formula & space group & case & functional & remark & result \\
\hline
low quartz (silica) & - & Te replacing O (Te$_{O}$), most stable geometry for each charge state & HSE06 & not checked against measurements & lowest principal value of the elastic dipole (positive if it expands the crystal) (charge 0) 4.4 eV; middle principal value of the elastic dipole (positive if it expands the crystal) (charge 0) 9.1 eV; highest principal value of the elastic dipole (positive if it expands the crystal) (charge 0) 17.7 eV \\
monoclinic hafnium oxide & P2$_{1}$/c & interstitial H (H$_{i}$), most stable geometry for each charge state & r²SCAN & not checked against measurements & lowest principal value of the elastic dipole (positive if it expands the crystal) (charge +1, Fermi level at the valence band top) -2.2 eV; middle principal value of the elastic dipole (positive if it expands the crystal) (charge +1, Fermi level at the valence band top) 0.4 eV; highest principal value of the elastic dipole (positive if it expands the crystal) (charge +1, Fermi level at the valence band top) 5.3 eV \\
diamond cubic Si & Fd-3m & interstitial O, in the lowest form on its migration path & PBEsol & the same calculation in r2SCAN missed its lab check & lowest principal value of the elastic dipole (positive if it expands the crystal) (charge 0) 2.2 eV; middle principal value of the elastic dipole (positive if it expands the crystal) (charge 0) 2.3 eV; highest principal value of the elastic dipole (positive if it expands the crystal) (charge 0) 15.7 eV \\
3C-SiC & F-43m & interstitial N, in the lowest form on its migration path & HSE06 & a rival form or path lies close; not checked against measurements & lowest principal value of the elastic dipole (positive if it expands the crystal) (charge 0) 8.9 eV; middle principal value of the elastic dipole (positive if it expands the crystal) (charge 0) 12.3 eV; highest principal value of the elastic dipole (positive if it expands the crystal) (charge 0) 28.1 eV \\
β-Si3N4 & P63/m & interstitial K, in the lowest form on its migration path & r²SCAN & not checked against measurements & lowest principal value of the elastic dipole (positive if it expands the crystal) (charge +1, Fermi level at the valence band top) -2.1 eV; middle principal value of the elastic dipole (positive if it expands the crystal) (charge +1, Fermi level at the valence band top) 14.1 eV; highest principal value of the elastic dipole (positive if it expands the crystal) (charge +1, Fermi level at the valence band top) 14.1 eV \\
diamond (carbon) & - & substitutional Os (Os$_{C}$), most stable geometry for each charge state & DD-r2SCAN & - & lowest principal value of the elastic dipole (positive if it expands the crystal) (charge +1, Fermi level at the valence band top) 38.5 eV; middle principal value of the elastic dipole (positive if it expands the crystal) (charge +1, Fermi level at the valence band top) 38.5 eV; highest principal value of the elastic dipole (positive if it expands the crystal) (charge +1, Fermi level at the valence band top) 45.1 eV \\
magnesium oxide & Fm$\bar{3}$m & H–F defect pair (H$_{i}$–F$_{O}$), most stable geometry for each charge state & HSE06 & not checked against measurements & lowest principal value of the elastic dipole (positive if it expands the crystal) (charge 0) 8.4 eV; middle principal value of the elastic dipole (positive if it expands the crystal) (charge 0) 8.4 eV; highest principal value of the elastic dipole (positive if it expands the crystal) (charge 0) 18.3 eV \\
wurtzite gallium nitride & - & W replacing Ga (W$_{Ga}$), most stable geometry for each charge state & r²SCAN & not checked against measurements & lowest principal value of the elastic dipole (positive if it expands the crystal) (charge +2, Fermi level at the valence band top) 2.1 eV; middle principal value of the elastic dipole (positive if it expands the crystal) (charge +2, Fermi level at the valence band top) 9.9 eV; highest principal value of the elastic dipole (positive if it expands the crystal) (charge +2, Fermi level at the valence band top) 12.0 eV \\
m-zirconia & - & Mn replacing Zr (Mn$_{Zr}$), most stable geometry for each charge state & DD-r2SCAN & the supercell may bias an open shell's anisotropy; not checked against measurements & lowest principal value of the elastic dipole (positive if it expands the crystal) (charge -2, Fermi level at the valence band top) 1.5 eV; middle principal value of the elastic dipole (positive if it expands the crystal) (charge -2, Fermi level at the valence band top) 2.0 eV; highest principal value of the elastic dipole (positive if it expands the crystal) (charge -2, Fermi level at the valence band top) 10.5 eV \\
C54 TiSi2 & Fddd & In on Si's site & RPBE & not checked against measurements & lowest principal value of the elastic dipole (positive if it expands the crystal) 8.2 eV; middle principal value of the elastic dipole (positive if it expands the crystal) 10.4 eV; highest principal value of the elastic dipole (positive if it expands the crystal) 11.6 eV \\
InGaZnO4 & P2/m & Ag on Ga's site, with its cations ordered, in its lowest form at each charge & DD-r2SCAN & the supercell may bias an open shell's anisotropy; not checked against measurements & lowest principal value of the elastic dipole (positive if it expands the crystal) (charge -1, Fermi level at the valence band top) 5.9 eV; middle principal value of the elastic dipole (positive if it expands the crystal) (charge -1, Fermi level at the valence band top) 11.8 eV; highest principal value of the elastic dipole (positive if it expands the crystal) (charge -1, Fermi level at the valence band top) 16.0 eV \\
zircon-type hafnium silicate & - & vacancy–P defect pair (V$_{O}$–P$_{Si}$), most stable geometry for each charge state & DD-r2SCAN & not checked against measurements & lowest principal value of the elastic dipole (positive if it expands the crystal) (charge +1, Fermi level at the valence band top) -10.4 eV; middle principal value of the elastic dipole (positive if it expands the crystal) (charge +1, Fermi level at the valence band top) -5.9 eV; highest principal value of the elastic dipole (positive if it expands the crystal) (charge +1, Fermi level at the valence band top) -3.5 eV \\